We ran ωB97M-V//r2SCAN+rVV10 on the reaction O-H* + Hf(OiPr)4 → O-Hf(OiPr)3* + iPrOH (Hf(OiPr)4 = tetraisopropoxohafnium) at a full inhibitor layer of bis(dimethylamino)dimethylsilane (bound by SiMe2(NMe2)2 + H* → SiC4H12N* + C2H7N; 1.7 per nm²), less one molecule per cell, on amorphous HfO2 with 6.7 OH/nm² (1.19 nm² cell) (remark: not checked against measurements; crowded by its periodic images; one patch of a glass that a learned potential made) and found that its activation barrier (from the adsorbed state) is 0.36 eV.
When the reaction RuCpEt(CO)2 → Ru(C5H5)(CO)2* + Et* (RuCpEt(CO)2 = dicarbonyl(cyclopentadienyl)(ethyl)ruthenium) at a full inhibitor layer of acetylacetone (enol) (bound by Hacac → C5H7O2* + ½ H2; 3.4 per nm²) on bare TiN(100) slab (1.78 nm² cell) is calculated with optB88-vdW//r2SCAN+rVV10 (remark: not checked against measurements; from a constrained structure, not a true saddle; its electronic state is in doubt), the activation barrier (from the adsorbed state) is 5.07 eV.
When the reaction Co(C5H5)* + H2 → CoH(C5H5)* + H* (with that H on an atom that held the fragment) on methylated amorphous SiO2 (a model of SiOCH), with 2.8 Si-CH3 and 1.4 OH per nm², carrying the product of O-H* + CoCp2 → O-Co(C5H5)* + CpH (1.45 nm² cell) is calculated with r2SCAN+rVV10 (remark: not checked against measurements; a spin crossing wasn't calculated; one patch of a glass that a learned potential made; the precursor's own reaction is doubtful; the slab may have a lower form), the activation barrier (from the adsorbed state) is 0.86 eV and the transition-state energy (relative to the separated reactants) is 0.53 eV.
When the reaction Cu(dmap)2 → Cu(dmap)* + dmap* (Cu(dmap)2 = bis(1-dimethylamino-2-propoxo)copper) on bare Ru(0001) surface (1.57 nm² cell) is calculated with RPBE//r2SCAN+rVV10 (remark: r2SCAN+rVV10 missed its lab check on barriers; a higher saddle may lie on the way; the adsorbed molecule has a nearly broken bond), the activation barrier (from the adsorbed state) is 0.94 eV.